- Cr4Fe2AlGa (Pmmm, orthorhombic), 1 + 1 superlattice: rSCAN N(E) within ~0.4 eV of EF 0.734 states/eV per atom
- ordered Cd0.5Hg0.5Se (R-3m, rhombohedral): RPA@r2SCAN E_form -0.34 eV atom⁻¹
- Pt2Co3Cu3 (R-3m, rhombohedral), 2 + 2 superlattice: DFT-PBEsol (remark: doubtful) N(E) within ~0.4 eV of EF 0.805 states/eV per atom
- Sc2BiSb (P3m1), 2 + 2 superlattice: rVV10 N(E) within ~0.4 eV of EF 0.276 states/eV per atom
- Pb2Sn4S4TeSe (Cm, monoclinic), 2 + 2 superlattice: DFT-r2SCAN E_form -0.45 eV atom⁻¹
- TaNbB3 (Amm2, orthorhombic), 1 + 1 superlattice: DFT-r2SCAN crystal density 10.15 g/cm³, average nearest-neighbour interatomic distance 2.046 Å, length of lattice vector a 3.121 Å, lattice parameter b 3.302 Å, c-axis length 19.45 Å, mean bond length at the Nb site for 7-fold coordination 2.422 Å
- ordered Sn0.5Si0.5O2 (I-4m2, tetragonal): rigid-ion Morse (force field) compression modulus 206 GPa
- TiMn2B (Cmcm, orthorhombic): MACE-MPA-0 (machine-learned potential) average volume per atom 10.7 Å³/atom
- GeAsSe (C2/m, monoclinic): DFT-r2SCAN (remark: doubtful) effective mass of electrons 0.15 m_e
- Ta2NbMo3 (C2/m): DFT-r2SCAN average volume per atom 16.7 Å³/atom
- Ni2AlSi2 (P-3m1, trigonal): DFT-HSE06 N(E) within ~0.4 eV of EF 0.191 states/eV per atom
- HfZrTi2Se2Te6 (Pm, monoclinic), 2 + 2 superlattice: r2SCAN+D3(BJ) N(E) within ~0.4 eV of EF 0.363 states/eV per atom
- RbScSe2 (R3m, rhombohedral): DFT-PBEsol effective mass of electrons 0.71 m_e
- CrFeIr6 (Pmma, orthorhombic), 2 + 2 superlattice: DFT-PBEsol (remark: not the ground state) average volume per atom 13.5 Å³/atom
- ordered In2Te0.5S0.5 (Amm2, orthorhombic): DFT-r2SCAN E_form -0.31 eV atom⁻¹
- BaSrMgZnN (Pmmm, orthorhombic), 3 + 3 superlattice: DFT-r2SCAN average volume per atom 25.9 Å³/atom
- BiInAsP (P3m1, trigonal), 3 + 3 superlattice: DFT-PBEsol crystal density 7.652 g/cm³, average nearest-neighbour interatomic distance 2.802 Å, length of lattice vector a 3.911 Å, c-axis length 21.12 Å, mean bond length at the As site for 6-fold coordination 2.913 Å, mean bond length at the P site for 6-fold coordination 2.820 Å
- IrAl2 (Fm-3m, cubic): DFT-HSE06 E_form -0.82 eV atom⁻¹
- TaFeNi2 (P4/mmm): DFT-PBEsol N(E) within ~0.4 eV of EF 0.776 states/eV per atom, spin polarization ratio near the Fermi energy -49.96 %, highest spin magnetic moment among all atomic sites 0.848 Bohr magnetons, MAE (positive for easy axis) 0.006 meV atom⁻¹, magneto-crystalline anisotropy energy (MAE) per volume (positive values favour an easy axis) 0.085 MJ/m³, μ_orb of the most magnetic element 0.039 Bohr magnetons
- HfTiZr2Ta4Ge4 (P4mm, tetragonal), 2 + 2 superlattice: vdW-DF2 N(E) within ~0.4 eV of EF 0.533 states/eV per atom
- FrKAg2Te2 (P-3m1, trigonal): DFT-PBEsol elastic modulus C33 27.78 GPa, elastic modulus C44 12.03 GPa, Voigt-Reuss-Hill Poisson ratio ν_VRH 0.261, longitudinal sound speed in the polycrystalline material 2.822 km s⁻¹, polycrystalline transverse sound velocity 1.604 km s⁻¹, elastic-constant Debye temperature TD 164.0 K
- GeP (germanium phosphide), sheet, two layers, parallel, P over Ge: rVV10 valence band maximum below the vacuum level 5.31 eV
- K2AlRhSeS3 (Cm, monoclinic), 1 + 1 superlattice: HSEsol calculated band gap Eg 2.30 eV
- Pb2Bi2S5, sheet: rev-vdW-DF2 EA 5.43 eV
- MoCr5AlGa (P-4m2, tetragonal), 2 + 2 superlattice: DFT-PBEsol average volume per atom 12.3 Å³/atom
- CoNiPdInSb (Pmm2, orthorhombic), 1 + 1 superlattice: DFT-r2SCAN (remark: doubtful: it includes the strain energy of another functional's geometry) E_form -0.11 eV atom⁻¹
- Sc2Ir4SnGe (P4/nmm), 2 + 2 superlattice: DFT-r2SCAN average volume per atom 15.8 Å³/atom
- Hf4RuRh3 (Amm2): PET-OMat-S (machine-learned potential) E_form -0.85 eV atom⁻¹
- SrCaGe2N2 (P4mm, tetragonal), 1 + 1 superlattice: DFT-HSE06 compression modulus 78 GPa
- Zn4SSeTe2 (I-4, tetragonal): DFT-PBEsol average volume per atom 24.0 Å³/atom
- BaAu2AlGa (Pmm2, orthorhombic), 1 + 1 superlattice: WC (remark: doubtful: differences from other cells or methods may come from unequal k-meshes, smearings or other settings) N(E) within ~0.4 eV of EF 0.551 states/eV per atom
- HfZrCN (P-6m2, hexagonal), 2 + 2 superlattice: DFT-r2SCAN crystal density 9.995 g/cm³, average nearest-neighbour interatomic distance 2.285 Å, length of lattice vector a 3.239 Å, c-axis length 10.82 Å, mean bond length at the N site for 6-fold coordination 2.309 Å, mean bond length at the C site for 6-fold coordination 2.307 Å